First-principles data

DFT-r2SCAN predicts that polar orthorhombic (Pca21) ZrO2 with Ta on 6.25% of the cation sites and N on 3.12% of the anion sites (stress-free, one quasi-random Zr30Ta2O62N2 cell, single domain, axis 1 the long one and 3 along the polarization as counted from fluorite) (remark: not checked against measurements) has an elastic stiffness coefficient c11 (Voigt notation) of 346 GPa, an elastic stiffness coefficient c22 (Voigt notation) of 390 GPa, an elastic stiffness coefficient c33 (Voigt notation) of 389 GPa, an elastic stiffness coefficient c23 (Voigt notation) of 128 GPa, an elastic stiffness coefficient c13 (Voigt notation) of 99 GPa and an elastic stiffness coefficient c12 (Voigt notation) of 129 GPa.
DFT (LDA) predicts that wurtzite-structure AlN with 8.33% of its cation sites occupied by Y (single-domain (0001) epitaxial film, +3% biaxial strain, alloy modeled by one Al<sub>44</sub>Y<sub>4</sub>N<sub>48</sub> SQS) (remark: not checked against measurements) has an elastic stiffness coefficient c11 (Voigt notation) of 309 GPa, an elastic stiffness coefficient c12 (Voigt notation) of 111 GPa, an elastic stiffness coefficient c13 (Voigt notation) of 115 GPa, an elastic stiffness coefficient c33 (Voigt notation) of 240 GPa and an elastic stiffness coefficient c44 (Voigt notation) of 118 GPa.